First-principles data

Compound, Space group, System, Method, Remark, Result
CaPtAl3, "I4mm, #107", -, r²SCAN, -, "average DOS within approximately ±0.2 eV of the Fermi level 0.397 states/eV per atom; intraband plasma frequency ω_p (isotropic average) 5.894 eV; bare in-plane plasma frequency ω_p,ab 5.860 eV; unscreened plasma frequency along c 5.961 eV; directionally averaged resistivity–mean free path product 11.78 10⁻¹⁶ Ω m²; basal-plane resistivity scaling figure of merit (ρ_0λ) 11.37 10⁻¹⁶ Ω m²"
FePd7, Fm-3m, -, HSE06, -, average DOS within approximately ±0.2 eV of the Fermi level 0.478 states/eV per atom; spin polarisation in the vicinity of the Fermi level -63.19 %; highest spin magnetic moment among all atomic sites 3.842 μB
ScPb, Cmcm, -, HSE06, -, average DOS within approximately ±0.2 eV of the Fermi level 0.442 states/eV per atom; average v_F 5.792 10⁵ m/s
AlB2-type zirconium boride, -, uniaxial strain ε = -1.6% along [1-100], HSE06, -, average DOS within approximately ±0.2 eV of the Fermi level 0.080 states/eV per atom; elastic strain energy 4.961 meV atom⁻¹; uniaxial tensile stress (negative in compression) -9.809 GPa
Sn2GeSi5, "P3m1, #156", -0.8% (0001) biaxial strain, PBEsol, "doubtful: the average over energy may be far from the value at the Fermi level itself, and can even change the other way", average DOS within approximately ±0.2 eV of the Fermi level 0.109 states/eV per atom
Ta2Nb2CN, P3m1, +2% biaxial strain in the (0001) plane, HSE06, -, average DOS within approximately ±0.2 eV of the Fermi level 0.326 states/eV per atom; elastic strain energy 16.31 meV atom⁻¹; mean in-plane stress σ_∥ (positive = tensile) 8.969 GPa
Ga2NAs, "P3m1, #156", -, HSE06, -, average DOS within approximately ±0.2 eV of the Fermi level 0.093 states/eV per atom
CaMg3La2, "P4/mmm, #123", -, HSE06, -, average DOS within approximately ±0.2 eV of the Fermi level 0.691 states/eV per atom
BaRh2GeAs, I4mm, -1.5% biaxial strain in the (001) plane, r2SCAN+SOC, -, average DOS within approximately ±0.2 eV of the Fermi level 0.393 states/eV per atom; elastic strain energy 4.841 meV atom⁻¹; mean in-plane stress σ_∥ (positive = tensile) -2.426 GPa
Fe3CoNi2, P4/mmm, -, r²SCAN, -, average DOS within approximately ±0.2 eV of the Fermi level 0.674 states/eV per atom; spin polarisation in the vicinity of the Fermi level -57.65 %; G_VRH 22.59 GPa; aggregate Young's modulus Y (VRH) 65.30 GPa; elastic tensor component C11 320.7 GPa; elastic tensor component C12 94.35 GPa
Mo3S2Se2Te2, "P3m1, #156", -, HSE06, -, average DOS within approximately ±0.2 eV of the Fermi level 0.259 states/eV per atom
Ag3Cu, "P63/mmc, #194", -, LDA, -, average DOS within approximately ±0.2 eV of the Fermi level 0.310 states/eV per atom
ReRhCoSi, "F-43m, #216", with the lattice vectors of MnRhCoSi, PBEsol, -, average DOS within approximately ±0.2 eV of the Fermi level 1.325 states/eV per atom; average v_F 2.277 10⁵ m/s; spin polarisation in the vicinity of the Fermi level -38.51 %; highest spin magnetic moment among all atomic sites 0.940 μB
Hf2GaSi3, "R-3m, #166", -, r²SCAN, -, "average DOS within approximately ±0.2 eV of the Fermi level 0.466 states/eV per atom; intraband plasma frequency ω_p (isotropic average) 5.459 eV; bare in-plane plasma frequency ω_p,ab 5.749 eV; unscreened plasma frequency along c 4.827 eV; directionally averaged resistivity–mean free path product 10.88 10⁻¹⁶ Ω m²; basal-plane resistivity scaling figure of merit (ρ_0λ) 9.986 10⁻¹⁶ Ω m²"
Mo2Ge, "P4/nmm, #129", with the lattice vectors of Ti2Ge, vdW-DF2, -, average DOS within approximately ±0.2 eV of the Fermi level 0.929 states/eV per atom
Pd5Ag3, Cmmm, +1.6% uniaxial strain along [010], LDA (VWN), -, average DOS within approximately ±0.2 eV of the Fermi level 0.845 states/eV per atom
full-Heusler HfCo2Sn, -, -, PBEsol, -, average DOS within approximately ±0.2 eV of the Fermi level 0.468 states/eV per atom; average v_F 2.759 10⁵ m/s; spin polarisation in the vicinity of the Fermi level -5.83 %; highest spin magnetic moment among all atomic sites 1.017 μB
CsZn4BiAs2, P4/mmm, at 2 GPa, SCAN, -, average DOS within approximately ±0.2 eV of the Fermi level 0.093 states/eV per atom
IrB, Cmcm, -, HSEsol, -, average DOS within approximately ±0.2 eV of the Fermi level 0.070 states/eV per atom; energy difference ΔE with respect to the P4/nmm phase -35.89 meV atom⁻¹
Rh2Ir, Immm, -, r2SCAN-L, -, average DOS within approximately ±0.2 eV of the Fermi level 1.140 states/eV per atom; average v_F 4.834 10⁵ m/s
NbVFe, Imma, -1.2% biaxial strain in the (010) plane, MS0, -, average DOS within approximately ±0.2 eV of the Fermi level 0.895 states/eV per atom
Ta5W3, "P4/mmm, #123", -, rMS-RPBEl, -, average DOS within approximately ±0.2 eV of the Fermi level 0.878 states/eV per atom
HfPdAgAl, "F-43m, #216", -, LDA, -, average DOS within approximately ±0.2 eV of the Fermi level 0.390 states/eV per atom; average v_F 5.275 10⁵ m/s; G_VRH 27.10 GPa; aggregate Young's modulus Y (VRH) 77.10 GPa; elastic tensor component C11 177.4 GPa; elastic tensor component C12 159.2 GPa
Zr4P2Se3S, "Pm, #6", "-2.25% strain along [100], no Poisson relaxation", r2SCAN+D3(BJ), doubtful, average DOS within approximately ±0.2 eV of the Fermi level 0.324 states/eV per atom